{"formula": "substrate-free ZrO2 film 8 cation layers thick, cut parallel to the (112) plane of the tetragonal P42/nmc crystal", "case": "indexed on a 3.6 × 3.6 × 5.2 Å cell, with 2 H2O taken up on each face per 37 Å² cell", "xc": "r²SCAN+rVV10", "remark": "not checked against measurements; it may have no barrier to the lower form; only metastable", "surface stress along the 5.08 Å cell edge (tensile positive) [N/m]": -1.32, "surface stress in the in-plane direction orthogonal to the 5.08 Å edge of the surface cell (positive values tensile) [N/m]": 2.08, "absolute value of the shear surface stress τxy with x parallel to the 5.08 Å lattice vector [N/m]": 0.01}